Calculated properties

| Compound | System | Method | Remark | Result |
|---|---|---|---|---|
| amorphous In-Ga-Zn oxide (In:Ga:Zn = 10:1:1) | O atom (neighbours In at 2.05 Å (which has 3 O), In at 2.07 Å (5 O), In at 2.08 Å (5 O); 2.78 Å from the defect) at an O vacancy (charge +1; the missing O was bonded to 3 In; nearest metals In at 1.7 Å, In at 2.2 Å, In at 2.3 Å, In at 3.2 Å and In at 3.6 Å) | HSE06 on r²SCAN geometries | a learned potential made the glass; this form is never the stable one in HSE06 | net s spin on the atom (in its PAW sphere) 0.005 electrons; net p spin on the atom (in its PAW sphere) 0.056 electrons |
| amorphous InGaZnO4 of low density (4.75 g/cm³) | In atom (neighbours O at 2.04, 2.06, 2.07 and 2.09 Å; nearest metal In at 3.04 Å; 2.32 Å from the defect) at an O vacancy (charge +1; the missing O was bonded to 2 In and 1 Ga; nearest metals Ga at 1.8 Å, In at 2.3 Å, In at 2.6 Å, Zn at 2.7 Å and Ga at 3.1 Å) | r2SCAN meta-GGA | a learned potential made the glass; this form is never the stable one in HSE06 | net s spin on the atom (in its PAW sphere) 0.009 electrons; net p spin on the atom (in its PAW sphere) 0.007 electrons; net d spin on the atom (in its PAW sphere) 0.005 electrons |
| amorphous indium gallium zinc oxide with an atomic ratio of In:Ga:Zn = 2:1:2 | In atom (neighbours O at 2.03, 2.03, 2.15 and 2.24 Å; nearest metal Zn at 3.01 Å; 2.07 Å from the defect) at an O vacancy (charge +1; the missing O was bonded to 1 In, 1 Ga and 1 Zn; nearest metals Ga at 1.7 Å, Zn at 2.0 Å, In at 2.1 Å, In at 3.3 Å and Zn at 3.4 Å) | LAK on r²SCAN geometries | a learned potential made the glass; the structure isn't a minimum in HSE06; this form is never the stable one in HSE06 | net s spin on the atom (in its PAW sphere) 0.004 electrons; net p spin on the atom (in its PAW sphere) 0.019 electrons; net d spin on the atom (in its PAW sphere) 0.011 electrons |
| amorphous ternary oxide containing gallium and zinc in a mole ratio of 1 to 2 | Ga atom (neighbours O at 1.85, 1.87 and 1.95 Å; nearest metal Zn at 2.81 Å; 1.97 Å from the defect) with the most spin in its sphere at an O vacancy holding one H (charge 0; as H on metal; the missing O was bonded to 2 Ga and 1 Zn; nearest metals Zn at 1.9 Å, Ga at 2.0 Å, Ga at 2.0 Å, Zn at 2.5 Å and Ga at 3.3 Å) | LAK on r²SCAN geometries | a learned potential made the glass; it may ionize in a larger cell; this form is never the stable one in HSE06 | net s spin on the atom (in its PAW sphere) 0.125 electrons; net p spin on the atom (in its PAW sphere) 0.111 electrons; net d spin on the atom (in its PAW sphere) 0.010 electrons |
| amorphous Ga-Zn oxide (Ga:Zn = 1:1) | O atom (neighbours Ga at 1.87 Å (which has 4 O), Zn at 1.99 Å (3 O), Ga at 2.10 Å (5 O), Zn at 2.18 Å (4 O); 3.2 Å from the defect) at an O vacancy (charge +1; the missing O was bonded to 1 Ga and 3 Zn; nearest metals Zn at 1.9 Å, Zn at 2.0 Å, Zn at 2.1 Å, Ga at 2.1 Å and Ga at 3.2 Å) | LAK on r²SCAN geometries | a learned potential made the glass; this form is never the stable one in HSE06 | net s spin on the atom (in its PAW sphere) 0.005 electrons; net p spin on the atom (in its PAW sphere) 0.040 electrons |
| amorphous indium gallium zinc oxide with an atomic ratio of In:Ga:Zn = 4:1:1 | In atom (neighbours O at 2.02, 2.12, 2.25 and 2.43 Å; H at 1.80 Å; nearest metal In at 3.27 Å; 1.8 Å from the defect) at an O vacancy holding one H (charge 0; as H on metal; the missing O was bonded to 3 In and 1 Ga; nearest metals In at 2.1 Å, In at 2.4 Å, Ga at 2.6 Å, In at 3.0 Å and In at 3.0 Å) | r2SCAN meta-GGA | a learned potential made the glass; this form is never the stable one in HSE06 | net s spin on the atom (in its PAW sphere) 0.004 electrons; net p spin on the atom (in its PAW sphere) 0.005 electrons; net d spin on the atom (in its PAW sphere) 0.001 electrons |
| amorphous indium gallium zinc oxide with an atomic ratio of In:Ga:Zn = 1:1:2 | O atom (neighbours Zn at 1.97 Å (which has 4 O), Zn at 2.06 Å (4 O), In at 2.16 Å (6 O), In at 2.26 Å (6 O); 3.02 Å from the defect) at an O vacancy (charge +1; the missing O was bonded to 2 In and 2 Zn; nearest metals Zn at 1.7 Å, In at 2.3 Å, In at 2.8 Å, Zn at 3.1 Å and Ga at 3.1 Å) | LAK on r²SCAN geometries | a learned potential made the glass; it may ionize in a larger cell; this form is never the stable one in HSE06 | net s spin on the atom (in its PAW sphere) 0.008 electrons; net p spin on the atom (in its PAW sphere) 0.047 electrons |
| amorphous In-Zn oxide (In:Zn = 1:1) | In atom (neighbours O at 2.09, 2.09, 2.11, 2.23, 2.29 and 2.59 Å; nearest metal Zn at 2.89 Å; 4.53 Å from the defect) at interstitial H (charge 0; as H on metal; nearest metals Zn at 1.8 Å, Zn at 1.8 Å, Zn at 2.9 Å, Zn at 3.1 Å and In at 3.6 Å) | HSE06 on r²SCAN geometries | a learned potential made the glass; this form is never the stable one in HSE06 | net s spin on the atom (in its PAW sphere) -0.001 electrons; net p spin on the atom (in its PAW sphere) 0.000 electrons; net d spin on the atom (in its PAW sphere) 0.001 electrons |
| amorphous ternary oxide containing indium and gallium in a mole ratio of 1 to 5 | O atom (neighbours Ga at 1.82 Å (which has 3 O), In at 2.14 Å (5 O), In at 2.20 Å (5 O), Ga at 2.34 Å (5 O); 3.16 Å from the defect) at an O vacancy (charge +1; the missing O was bonded to 1 In and 2 Ga; nearest metals Ga at 1.7 Å, In at 1.9 Å, Ga at 2.3 Å, Ga at 3.2 Å and Ga at 3.4 Å) | r2SCAN meta-GGA | a learned potential made the glass; this form is never the stable one in HSE06 | net s spin on the atom (in its PAW sphere) 0.004 electrons; net p spin on the atom (in its PAW sphere) 0.058 electrons |
| amorphous Ga$_{2}$O$_{3}$ | Ga atom (neighbours O at 1.87, 1.90, 1.99 and 2.01 Å; nearest metal Ga at 2.75 Å; 2.1 Å from the defect) with the most spin in its sphere at interstitial H (charge 0; as a hydroxyl; nearest metals Ga at 2.1 Å, Ga at 2.5 Å, Ga at 2.6 Å, Ga at 3.0 Å and Ga at 3.0 Å) | LAK on r²SCAN geometries | a learned potential made the glass; it may ionize in a larger cell; this form is never the stable one in HSE06 | net s spin on the atom (in its PAW sphere) 0.132 electrons; net p spin on the atom (in its PAW sphere) 0.101 electrons; net d spin on the atom (in its PAW sphere) 0.010 electrons |
| amorphous ternary oxide containing gallium and zinc in a mole ratio of 1 to 5 | Zn atom (neighbours O at 1.97, 1.97 and 2.27 Å; nearest metal Zn at 2.62 Å; 1.92 Å from the defect) with the most spin in its sphere at an O vacancy holding one H (charge 0; as H on metal; the missing O was bonded to 4 Zn; nearest metals Zn at 1.9 Å, Zn at 1.9 Å, Zn at 1.9 Å, Zn at 2.7 Å and Zn at 2.9 Å) | HSE06 on r²SCAN geometries | a learned potential made the glass; it may ionize in a larger cell; this form is never the stable one in HSE06 | net s spin on the atom (in its PAW sphere) 0.089 electrons; net p spin on the atom (in its PAW sphere) 0.059 electrons; net d spin on the atom (in its PAW sphere) 0.008 electrons |
| amorphous In-Ga-Zn oxide (In:Ga:Zn = 2:1:3) | Zn atom (neighbours O at 1.91, 1.97, 1.97 and 2.07 Å; nearest metal Zn at 2.78 Å; 2.85 Å from the defect) at interstitial H (charge 0; as H on metal; nearest metals Zn at 1.7 Å, In at 2.0 Å, Zn at 2.8 Å, Zn at 2.9 Å and Zn at 3.0 Å) | HSE06 on r²SCAN geometries | a learned potential made the glass; the structure isn't a minimum in HSE06; this form is never the stable one in HSE06 | net s spin on the atom (in its PAW sphere) -0.001 electrons; net p spin on the atom (in its PAW sphere) -0.002 electrons; net d spin on the atom (in its PAW sphere) 0.001 electrons |
| amorphous indium gallium zinc oxide with an atomic ratio of In:Ga:Zn = 1:3:6 | Zn atom (neighbours O at 1.88, 1.92, 2.00 and 2.00 Å; nearest metal Ga at 2.81 Å; 4.59 Å from the defect) at an O vacancy (charge +1; the missing O was bonded to 2 Ga and 1 Zn; nearest metals Ga at 1.6 Å, Ga at 1.8 Å, Zn at 2.5 Å, Ga at 3.4 Å and Zn at 3.5 Å) | LAK on r²SCAN geometries | a learned potential made the glass; this form is never the stable one in HSE06 | net s spin on the atom (in its PAW sphere) 0.001 electrons; net p spin on the atom (in its PAW sphere) 0.003 electrons; net d spin on the atom (in its PAW sphere) 0.003 electrons |
| amorphous indium gallium zinc oxide with an atomic ratio of In:Ga:Zn = 1:2:1 | Zn atom (neighbours O at 1.88, 1.93 and 1.93 Å; nearest metal Ga at 3.09 Å; 2.0 Å from the defect) at an O vacancy (charge +1; the missing O was bonded to 1 In, 1 Ga and 1 Zn; nearest metals Ga at 2.0 Å, Zn at 2.0 Å, In at 2.9 Å, Ga at 3.1 Å and Ga at 3.2 Å) | HSE06 on r²SCAN geometries | a learned potential made the glass; this form is never the stable one in HSE06 | net s spin on the atom (in its PAW sphere) 0.024 electrons; net p spin on the atom (in its PAW sphere) 0.033 electrons; net d spin on the atom (in its PAW sphere) 0.009 electrons |
| amorphous indium gallium zinc oxide with an atomic ratio of In:Ga:Zn = 1:3:2 | Zn atom (neighbours O at 1.92, 1.94 and 2.05 Å; nearest metal Ga at 2.70 Å; 2.34 Å from the defect) at an O vacancy (charge +1; the missing O was bonded to 1 In, 1 Ga and 1 Zn; nearest metals In at 2.3 Å, Zn at 2.3 Å, Ga at 2.6 Å, Zn at 3.2 Å and Ga at 3.6 Å) | LAK on r²SCAN geometries | a learned potential made the glass; it may ionize in a larger cell; this form is never the stable one in HSE06 | net s spin on the atom (in its PAW sphere) 0.042 electrons; net p spin on the atom (in its PAW sphere) 0.032 electrons; net d spin on the atom (in its PAW sphere) 0.004 electrons |
| amorphous ternary oxide containing indium and gallium in a mole ratio of 3 to 1 | H atom (neighbours Ga at 1.68 Å (which has 4 O), In at 1.88 Å (4 O); nearest O at 2.43 and 2.44 Å) at an O vacancy holding one H (charge 0; as H on metal; the missing O was bonded to 2 In and 1 Ga; nearest metals In at 2.0 Å, In at 2.1 Å, In at 3.4 Å, In at 3.5 Å and In at 3.7 Å) | HSE06 on r²SCAN geometries | a learned potential made the glass; this form is never the stable one in HSE06 | net s spin on the atom (in its PAW sphere) 0.002 electrons |
| amorphous indium gallium zinc oxide with an atomic ratio of In:Ga:Zn = 1:4:1 | In atom (neighbours O at 2.09, 2.11, 2.13, 2.17 and 2.22 Å; nearest metal Ga at 3.08 Å; 2.53 Å from the defect) at an O vacancy (charge +1; the missing O was bonded to 1 In and 3 Ga; nearest metals Ga at 1.8 Å, Ga at 2.1 Å, Ga at 2.5 Å, In at 2.5 Å and Ga at 3.2 Å) | LAK on r²SCAN geometries | a learned potential made the glass; this form is never the stable one in HSE06 | net s spin on the atom (in its PAW sphere) 0.000 electrons; net p spin on the atom (in its PAW sphere) -0.001 electrons; net d spin on the atom (in its PAW sphere) 0.000 electrons |
| amorphous ternary oxide containing gallium and zinc in a mole ratio of 5 to 1 | Ga atom (neighbours O at 1.82, 1.83, 1.86 and 1.89 Å; nearest metal Ga at 2.90 Å; 4.24 Å from the defect) at an O vacancy holding one H (charge 0; as H on metal; the missing O was bonded to 2 Ga and 1 Zn; nearest metals Ga at 1.7 Å, Ga at 1.8 Å, Zn at 2.4 Å, Ga at 2.9 Å and Ga at 3.1 Å) | HSE06 on r²SCAN geometries | a learned potential made the glass; this form is never the stable one in HSE06 | net s spin on the atom (in its PAW sphere) 0.001 electrons; net p spin on the atom (in its PAW sphere) 0.002 electrons; net d spin on the atom (in its PAW sphere) 0.001 electrons |
| amorphous indium gallium zinc oxide with an atomic ratio of In:Ga:Zn = 3:1:2 | In atom (neighbours O at 2.08, 2.10, 2.13, 2.16, 2.21 and 2.47 Å; nearest metal In at 3.12 Å; 5.01 Å from the defect) at an O vacancy (charge +1; the missing O was bonded to 2 In, 1 Ga and 1 Zn; nearest metals In at 1.7 Å, In at 1.9 Å, Ga at 2.2 Å, Zn at 3.0 Å and Ga at 3.4 Å) | LAK on r²SCAN geometries | a learned potential made the glass; it may ionize in a larger cell; this form is never the stable one in HSE06 | net s spin on the atom (in its PAW sphere) 0.002 electrons; net p spin on the atom (in its PAW sphere) 0.001 electrons; net d spin on the atom (in its PAW sphere) 0.001 electrons |
| amorphous ternary oxide containing indium and zinc in a mole ratio of 5 to 1 | O atom (neighbours In at 2.15 Å (which has 6 O), In at 2.18 Å (5 O), In at 2.20 Å (4 O), In at 2.56 Å (6 O); 3.33 Å from the defect) at an O vacancy (charge +1; the missing O was bonded to 3 In; nearest metals In at 2.1 Å, In at 2.5 Å, In at 2.6 Å, In at 3.1 Å and In at 3.3 Å) | LAK on r²SCAN geometries | a learned potential made the glass; it may ionize in a larger cell; this form is never the stable one in HSE06 | net s spin on the atom (in its PAW sphere) 0.008 electrons; net p spin on the atom (in its PAW sphere) 0.056 electrons |
| amorphous indium gallium zinc oxide with an atomic ratio of In:Ga:Zn = 4:2:3 | In atom (neighbours O at 2.03, 2.08, 2.13, 2.18 and 2.30 Å; nearest metal Ga at 2.95 Å; 4.71 Å from the defect) at an O vacancy (charge +1; the missing O was bonded to 1 In, 1 Ga and 1 Zn; nearest metals Ga at 1.7 Å, In at 2.0 Å, Zn at 2.3 Å, In at 3.2 Å and Zn at 3.4 Å) | HSE06 on r²SCAN geometries | a learned potential made the glass; this form is never the stable one in HSE06 | net s spin on the atom (in its PAW sphere) 0.001 electrons; net p spin on the atom (in its PAW sphere) 0.002 electrons; net d spin on the atom (in its PAW sphere) 0.001 electrons |
| amorphous ternary oxide containing indium and gallium in a mole ratio of 1 to 2 | In atom (neighbours O at 2.04, 2.13, 2.14, 2.23 and 2.23 Å; nearest metal Ga at 2.95 Å; 4.39 Å from the defect) at an O vacancy (charge +1; the missing O was bonded to 1 In and 2 Ga; nearest metals Ga at 1.8 Å, Ga at 1.9 Å, In at 2.0 Å, Ga at 3.0 Å and Ga at 3.3 Å) | r2SCAN meta-GGA | a learned potential made the glass; this form is never the stable one in HSE06 | net s spin on the atom (in its PAW sphere) 0.006 electrons; net p spin on the atom (in its PAW sphere) 0.002 electrons; net d spin on the atom (in its PAW sphere) 0.000 electrons |